Calculations on orthorhombic SnS (Pnma) with HSE yield a calculated smallest valence-to-conduction band gap at the same k-point of 1.685 eV. In experiments on it, the smallest direct gap is 1.3 eV (orthorhombic).
With GGA-PBEsol, we obtain for tetragonal Zr4PtAg (P4/mmm) a calculated band gap Eg of 0.00 eV.
Calculations on orthorhombic Ti2SSeTe2 (Imm2) with GGA-PBEsol (remark: without LO-TO splitting) yield a maximum zone-center phonon frequency (no LO-TO splitting) of 343 1/cm.
With HSE, we obtain for hexagonal TiVInC (P6_3mc) a heat of formation of -0.64 eV atom⁻¹.
With LDA, we obtain for Ba4AsSe2F (P2/m) (remark: doubtful) an effective mass of electrons of 0.35 m0.
With vdW-DF2, we obtain for tetragonal GaAl4N2P3 (I-4m2) (remark: doubtful: it includes the strain energy of another functional's geometry) a heat of formation of -0.83 eV atom⁻¹.
Calculations on beta-SiC with r²SCAN yield a directionally averaged lattice thermal conductivity κL at room temperature of 487.0 W/(m·K) and an average κL at room temperature (isotopically pure) of 567.5 W/(m·K). Experimentally, it has a thermal conductivity of 4.9 W/(cm K) (β).
Calculations on MgCuZn2 (P4/mmm) with LDA yield a density of electronic states g(E) within roughly 0.2 eV on either side of the Fermi level of 0.231 states/eV per atom and a Fermi-surface average of vF of 11.70 10⁵ m/s.
Calculations on orthorhombic InAl5Sb6 (C222) with LDA yield a heat of formation of -0.18 eV atom⁻¹.
With HSE, we obtain for rhombohedral In3Al2NSb4 (R3m) a heat of formation of -0.05 eV atom⁻¹.
Calculations on monoclinic Ga2B2AsP3 (Pm) with SevenNet-l3i5 (machine-learned potential) yield a Hill shear modulus of 53.39 GPa, a Hill-averaged Young's modulus of 136.9 GPa, a VRH Poisson's ratio of 0.282, a Vickers hardness (empirical model) of 8.061 GPa, a longitudinal wave speed cL in a polycrystal of 6.445 km/s and a vt (polycrystal) of 3.551 km/s.
With PET-OMat-S (machine-learned potential), we obtain for rhombohedral BaSrBiI (R3m) a bulk modulus K of 18 GPa.
With HSE, we obtain for orthorhombic BeZn4SeTe4 (Imm2) ((100) plane strained biaxially by +1.5%, remaining dimensions unchanged) a calculated band gap Eg of 2.22 eV.
With MN15-L, we obtain for Ti2FeIr2PdAl2 (P-4m2) (+2% biaxial strain in the (001) plane) a density of electronic states g(E) within roughly 0.2 eV on either side of the Fermi level of 0.561 states/eV per atom, a spin polarisation in the vicinity of the Fermi level of -14.48 % and a largest on-site spin moment of 2.473 Bohr magnetons.
Calculations on hexagonal TiNbSiC (P6_3mc) with GGA-PBEsol yield an electron-phonon resistivity at 300 K of 15.3 μΩ cm.
With r2SCAN+SOC, we obtain for trigonal Cd2Mg2STe3 (P3m1) an effective mass of electrons of 0.17 m0.
With rVV10+SOC, we obtain for trigonal HfSTe (P3m1) a density of electronic states g(E) within roughly 0.2 eV on either side of the Fermi level of 0.226 states/eV per atom.
With r²SCAN, we obtain for monoclinic KNa2N9 (C2/m) a heat of formation of -0.14 eV atom⁻¹.
Calculations on trigonal GaSbNP (P3m1) (keeping the GaAlNP lattice) with r²SCAN (remark: without LO-TO splitting) yield a maximum zone-center phonon frequency (no LO-TO splitting) of 664 1/cm.
With HSE, we obtain for Ga2Al3PSb4 (R3m) a calculated smallest valence-to-conduction band gap at the same k-point of 0.668 eV.
With PET-MAD-S 1.6 (machine-learned potential), we obtain for SrLaPd2P2 (P-3m1) a Hill shear modulus of 36.35 GPa, a Hill-averaged Young's modulus of 93.85 GPa, a second-order elastic constant C11 of 138.7 GPa, a second-order elastic constant C12 of 63.40 GPa, a second-order elastic constant C13 of 44.21 GPa and a second-order elastic constant C33 of 104.6 GPa.
With HSE, we obtain for tetragonal NiAu4Ag (P4/mmm) a density of electronic states g(E) within roughly 0.2 eV on either side of the Fermi level of 0.312 states/eV per atom.
With r²SCAN, we obtain for rhombohedral HgSc4As4Se (R3m) (under uniaxial strain of +1.5% in the [11-20] direction) a volume of 28.5 Å³ per atom.
Calculations on LiBrF6 (R-3m) with rMS-RPBEl (remark: doubtful) yield an effective mass of electrons of 4.50 m0.